* Nb2CrFe2Ru [C2/m]: PBEsol+SOC calculated band gap 0.00 eV
* MnTa2F12, neutral F vacancy (V_F) (site 6 of 6) in a sheet, 30-atom supercell: DFT-r2SCAN electron affinity 3.92 eV
* NiAgSe3, (010) film, about 12 Å thick (on the ordered crystal's own axes): DFT-PBEsol lattice constant a 5.791 Å, lattice constant b 6.601 Å, mean distance to the nearest neighbour 2.386 Å, height between the outermost atoms 10.29 Å
* YRh2Ga2, (100) film, about 8 Å thick (on the ordered crystal's own axes), with Ge for the outermost Ga: OFR2 calculated band gap 0.00 eV
* ordered CdS0.2Se0.8(100) surface [I-4, #82], 19.1 Å thick film: DFT-PBEsol electron affinity 5.04 eV
* LaBiO4(001) surface [C2/c, #15], 8.3 Å thick film: BLYP electron affinity 4.58 eV
* μ-phase Ta6Ni7: DFT-HSE06 (remark: doubtful: it includes the strain energy of another functional's geometry) energy of formation -0.16 eV per atom
* AgCuO2(010) surface [P21/c, #14], 6.5 Å thick film: r2SCAN+D4+SOC calculated band gap 0.15 eV
* EuSnF7 [P21, #4]: DFT-r2SCAN energy of formation -3.30 eV per atom
* VAu(010) surface [P21/m, #11], 5.5 Å thick film: PBEsol+D3(BJ)-ATM surface energy 2.21 J/m²
* Sr3Nb2O7 [I4/mmm, #139], Ta incorporated on the Nb sublattice (Ta_Nb), 1 of 4 replaced: DFT-r2SCAN lattice constant a 4.021 Å, lattice constant c 20.76 Å, mean distance from the doped site to its 6 nearest neighbours 2.002 Å, change in volume per atom 0.015 %
* Ir2Rh3NiPt [P-1, #2]: PET-OMat-S (machine-learned potential) energy of formation 0.00 eV per atom
* W [Pm-3n, #223], Hf substitutional (Hf_W) (12-fold site), 1 of 32 replaced: HISS density of states within about 0.4 eV of the Fermi level 0.341 states/eV per atom
* RbNaCdSe2 [Cccm]: DFT-PBEsol mean electron mass 0.19 electron masses
* ScZnGaAl [Pmmm, #47]: BEEF-vdW density of states within about 0.4 eV of the Fermi level 0.326 states/eV per atom
* HfZr2S2Te4 [Cm, #8]: r2SCAN+D3(BJ) density of states within about 0.4 eV of the Fermi level 0.211 states/eV per atom
* RuRh8 [I4/mmm, #139]: PET-OMat-S (machine-learned potential) lowest optical phonon at the zone centre (negative if imaginary) 136.9 cm⁻¹
* Co2FeSi [Fm-3m, #225], Al incorporated on the Co sublattice (Al_Co), 1 of 16 replaced: DFT (LDA) density of states within about 0.4 eV of the Fermi level 1.224 states/eV per atom, spin polarisation near the Fermi level -64.80 %, net spin moment of the cell 36.35 μB, largest spin moment on one atom 2.486 μB
* Sr2Li3AgAl2Se8 [P2, #3]: DFT-r2SCAN (remark: doubtful: it includes the strain energy of another functional's geometry) energy of formation -1.30 eV per atom
* Ti2Pt2SSe7 [P3m1, #156]: HSE12 density of states within about 0.4 eV of the Fermi level 0.101 states/eV per atom
* rock-salt ZnO [Fm-3m, #225], Pt incorporated on the Zn sublattice (Pt_Zn), 1 of 27 replaced: DFT-r2SCAN substitution energy 4.21 eV
* Ru2ZnO6 [P42/mnm, #136], Mo incorporated on the Ru sublattice (Mo_Ru), 1 of 8 replaced: DFT (LDA) (remark: doubtful: it includes the strain energy of another functional's geometry) substitution energy -3.49 eV
* SrPtAl2 [R-3m, #166]: DFT-HSE06 density of states within about 0.4 eV of the Fermi level 0.545 states/eV per atom
* La5Ag [P4/mmm]: DFT-PBEsol density of states within about 0.4 eV of the Fermi level 1.351 states/eV per atom
* YLuS3(110) surface [Cmcm, #63], 3.6 Å thick film: PET-MAD-S 1.6 (machine-learned potential) surface energy 0.92 J/m²
* CdSnGe2O7 [Imma], neutral Sn-on-Cd antisite, 44-atom cell, from the pure elements: MS0 (remark: doubtful: it includes the strain energy of another functional's geometry) defect formation energy 1.18 eV
* WPtAl [I-4m2]: DFT-HSE06 density of states within about 0.4 eV of the Fermi level 0.336 states/eV per atom
* α-B [R-3m], Fe substituting for B (6-fold site), 1 in 48: DFT (LDA) (remark: doubtful: it includes the strain energy of another functional's geometry) substitution energy 3.04 eV
* Zr2TiTe6 [C2/m, #12]: rVV10 (remark: without LO-TO splitting) top optical phonon 224 cm⁻¹
* BaRh2Zn2 [I4/mmm, #139], neutral Rh vacancy (V_Rh), 25-atom supercell: DFT-HSE06 density of states within about 0.4 eV of the Fermi level 0.259 states/eV per atom
* MgLa2Al7 [P-4m2], Cd substituting for Al (site 1 of 5), 1 in 28: DFT-HSE06 substitution energy -0.11 eV
* Ca2YZn3, thin (110)-oriented layer, ~8 Å thick, outermost Ca replaced by Ba: DFT-r2SCAN calculated band gap 0.00 eV